rev-vdW-DF2 gives SrSbAsO6 (P312) (remark: doubtful: it includes the strain energy of another functional's geometry) a formation energy per atom of -1.98 eV/atom.